We ran TM on the (11-20) facet of Ta$_3$Ru$_4$Al in R-3m, No. 166 (10.9 Å thick) and found that its work function Φ is 4.71 eV. When the (010) facet of In$_3$Se$_2$S$_2$ in C2/m, No. 12 (9.6 Å thick) is calculated with DFT-HSE06, the work function Φ is 4.69 eV. We ran DFT-HSE06 on the (11-20) surface of PdPt2Sb2 in R-3m (8.0 Å film) and found that its work function Φ is 4.77 eV. When the (110) surface of MoPt5Cu4 in P4/mmm (7.8 Å film) is calculated with HSEsol, the work function Φ is 5.14 eV. We ran DFT-PBEsol on the (100) surface of NbFeGe in Pnma (12.5 Å film) and found that its work function Φ is 4.90 eV. When the (11-20) facet of ordered Hf$_{0.5}$Ti$_{0.5}$As$_{0.5}$P$_{0.5}$ in P-3m1, No. 164 (5.4 Å thick) is calculated with DFT-r2SCAN, the work function Φ is 4.25 eV. When the (311) facet of MoCr in Fd-3m, No. 227 (5.4 Å thick) is calculated with WC, the work function Φ is 3.67 eV. We ran DFT-HSE06 on the (110) facet of Ti$_3$Fe$_2$Pd in P4/mmm, No. 123 (8.1 Å thick) and found that its work function Φ is 4.37 eV. We ran DFT-r2SCAN on the (110) surface of Ag8Zn2Ga in C2/m (7.8 Å film) and found that its work function Φ is 4.16 eV. We ran DFT-r2SCAN on the (100) facet of SrAu$_2$Al$_2$ in P4/nmm, No. 129 (4.4 Å thick) and found that its work function Φ is 3.31 eV. We ran HISS on the (100) surface of Sc3FeC4 in Immm (5.0 Å film) and found that its work function Φ is 3.71 eV. We ran DFT (LDA) on the (100) facet of La$_2$Ir$_2$Ni in Immm, No. 71 (8.5 Å thick) and found that its work function Φ is 2.96 eV. We ran DFT-HSE06 on the (001) facet of Ca$_3$Pd$_2$As$_4$ in C2/m, No. 12 (16.1 Å thick) and found that its work function Φ is 4.37 eV. When the (11-20) facet of PdCu$_2$Sn$_2$ in P-6m2, No. 187 (6.6 Å thick) is calculated with DFT-r2SCAN, the work function Φ is 4.64 eV. When the (100) facet of Pd$_6$CuZn$_2$ in Fmmm, No. 69 (4.0 Å thick) is calculated with HSEsol, the work function Φ is 5.01 eV. We ran HSEsol+SOC on the (110) surface of Mg2YAg in F-43m (7.4 Å film) and found that its work function Φ is 3.63 eV. When the (10-10) surface of CoCuSn6 in R-3 (3.5 Å film) is calculated with DFT-HSE06, the work function Φ is 4.41 eV. We ran DFT-PBEsol on the (100) surface of BaCoSi in P4/nmm (7.8 Å film) and found that its work function Φ is 2.83 eV. We ran DFT-PBEsol on the (100) surface of YPtZnAl2 in I4mm (8.2 Å film) and found that its work function Φ is 4.24 eV. When the (101) facet of Nb$_3$IrPt$_2$ in P4/mmm, No. 123 (10.9 Å thick) is calculated with BLYP, the work function Φ is 3.89 eV. When the (11-20) facet of Ta$_3$VN$_4$ in P-6m2, No. 187 (5.8 Å thick) is calculated with DFT-HSE06 (remark: doubtful: the k-mesh, or the interpolation on it, may be too coarse), the work function Φ is 4.26 eV. We ran DFT-r2SCAN on the (100) surface of Au4Ag5In in C2/m (14.5 Å film) (remark: doubtful: the k-mesh, or the interpolation on it, may be too coarse) and found that its work function Φ is 4.43 eV. When the (11-20) facet of Au$_2$In$_2$SnBi in R3m, No. 160 (6.9 Å thick) is calculated with DFT-HSE06, the work function Φ is 4.26 eV. We ran DFT-r2SCAN on the (101) surface of Au4Cu in I4/mmm (11.3 Å film) and found that its work function Φ is 4.97 eV. When the (010) facet of Sc$_3$P$_2$ in Pnma, No. 62 (5.6 Å thick) is calculated with DFT-PBEsol, the work function Φ is 3.50 eV. When the (010) facet of La$_6$CO$_5$ in C2/m, No. 12 (16.4 Å thick) is calculated with DFT-PBEsol, the work function Φ is 2.42 eV. When a (010) film of MnB4 (about 11 Å thick, with Al for the outermost B) is calculated with DFT-HSE06 (remark: doubtful), the work function Φ is 3.88 eV. We ran DFT-r2SCAN on the (110) facet of Ti$_2$CrRh in P4/mmm, No. 123 (10.6 Å thick) and found that its work function Φ is 4.35 eV. We ran BEEF-vdW on the (100) facet of Au$_2$CuIn in I4/mmm, No. 139 (6.3 Å thick) and found that its work function Φ is 4.65 eV. We ran DFT-PBEsol on a (001) surface slab of TiZnBi (~14 Å thick ({001} of the parent tetragonal lattice), outermost Bi replaced by Sn) and found that its work function Φ is 4.31 eV. When the (11-20) facet of Nb$_2$CSb in R-3m, No. 166 (8.2 Å thick) is calculated with DFT-r2SCAN, the work function Φ is 4.06 eV. When the (11-20) facet of Hf$_2$CSn in R3m, No. 160 (6.6 Å thick) is calculated with DFT (LDA), the work function Φ is 3.82 eV.